DFT results

[r2SCAN] In3 Zr5 (#65): lattice parameter a = 8.917 Å, length of lattice vector b = 8.923 Å, unit-cell parameter c = 4.478 Å
[r²SCAN+D3(BJ)] Mo3 S5 Se3 Ti1 (#8), Mo-site Sb (Sb_Mo) (site 3 of 3), on 1 of 6 sublattice sites: lattice parameter a = 25.51 Å, length of lattice vector b = 3.338 Å, unit-cell parameter c = 5.718 Å, mean dopant–neighbour distance over the 6 closest atoms = 2.596 Å, atomic volume change ΔΩ/Ω_0 = 4.064 %
[r2SCAN] Mg1 Rh2 Si1 (#63): lattice parameter a = 2.989 Å, length of lattice vector b = 10.96 Å, unit-cell parameter c = 6.962 Å, density = 7.519 g/cc, average distance from each atom to its closest neighbor = 2.476 Å, minimum distance between any two atoms = 2.380 Å
[r2SCAN] As2 Na5 Rb1 (#156): lattice parameter a = 5.069 Å, unit-cell parameter c = 10.24 Å, density = 2.553 g/cc, average distance from each atom to its closest neighbor = 3.010 Å, Rb–neighbour distance averaged over the 11 closest atoms = 3.634 Å
[r2SCAN] Al3 Nb1 Ti2 (#164), Nb-site W (W_Nb), on 1 of 6 sublattice sites: lattice parameter a = 4.521 Å, unit-cell parameter c = 5.496 Å, mean dopant–neighbour distance over the 14 closest atoms = 2.894 Å, atomic volume change ΔΩ/Ω_0 = -0.595 %
[r2SCAN] Cu2 Sb4 Sr3 Zn2 (#164), Zn-site Li (Li_Zn), on 1 of 6 sublattice sites: lattice parameter a = 4.503 Å, unit-cell parameter c = 16.67 Å, mean dopant–neighbour distance over the 4 closest atoms = 2.760 Å, atomic volume change ΔΩ/Ω_0 = 0.032 %
[r2SCAN] L12-ordered AgCu₃: lattice parameter a = 3.731 Å, density = 9.546 g/cc, average distance from each atom to its closest neighbor = 2.638 Å, minimum distance between any two atoms = 2.638 Å
[r2SCAN] Ga5 Ta6 (#194), Ga-site Al (Al_Ga) (next to 8 Ta), on 1 of 20 sublattice sites: lattice parameter a = 8.886 Å, unit-cell parameter c = 5.449 Å, mean dopant–neighbour distance over the 8 closest atoms = 2.782 Å, atomic volume change ΔΩ/Ω_0 = 0.112 %
[r2SCAN] Ba1 In2 Ir1 Pd1 (#129): lattice parameter a = 4.754 Å, unit-cell parameter c = 10.68 Å
[r²SCAN+rVV10] Nb1 Se1 Sn1 Te3 (#6): lattice parameter a = 6.486 Å, length of lattice vector b = 3.796 Å, unit-cell parameter c = 7.285 Å, density = 6.239 g/cc, average distance from each atom to its closest neighbor = 2.744 Å, avg. NN distance (Te) = 2.831 Å
[r2SCAN] La2Ru2CGe2 (C2/m), Y substituting for La, 1 in 8: lattice parameter a = 11.36 Å, length of lattice vector b = 4.197 Å, unit-cell parameter c = 7.223 Å, mean dopant–neighbour distance over the 2 closest atoms = 2.679 Å, atomic volume change ΔΩ/Ω_0 = -1.508 %
[r2SCAN] Ti2CuAu3 (P4mm): lattice parameter a = 3.368 Å, unit-cell parameter c = 8.476 Å, density = 12.95 g/cc, average distance from each atom to its closest neighbor = 2.713 Å, Ti–neighbour distance averaged over the 10 closest atoms = 2.779 Å
[r²SCAN+D3(BJ)] γ-indium monoselenide, Se-site Br (Br_Se) (site 1 of 2), on 1 of 14 sublattice sites: lattice parameter a = 4.047 Å, unit-cell parameter c = 25.27 Å, mean dopant–neighbour distance over the 3 closest atoms = 2.837 Å, atomic volume change ΔΩ/Ω_0 = 1.127 %
[r2SCAN] inverse spinel magnesium indium oxide (#74), Mg-site Cu (Cu_Mg), on 1 of 4 sublattice sites (remark: doubtful: the k-mesh, or the interpolation on it, may be too coarse): lattice parameter a = 6.227 Å, length of lattice vector b = 6.363 Å, unit-cell parameter c = 8.859 Å, mean dopant–neighbour distance over the 6 closest atoms = 2.122 Å, atomic volume change ΔΩ/Ω_0 = 0.013 %
[r2SCAN] Hf4NbC4 (I4/m), Mo substituting for Nb, 1 in 4: lattice parameter a = 7.231 Å, unit-cell parameter c = 4.636 Å, mean dopant–neighbour distance over the 4 closest atoms = 2.232 Å, atomic volume change ΔΩ/Ω_0 = -0.651 %
[r2SCAN] Al5 Mo1 (#167), Mo-site vanadium, on 1 of 8 sublattice sites: lattice parameter a = 4.900 Å, unit-cell parameter c = 26.19 Å, mean dopant–neighbour distance over the 12 closest atoms = 2.754 Å, atomic volume change ΔΩ/Ω_0 = -0.197 %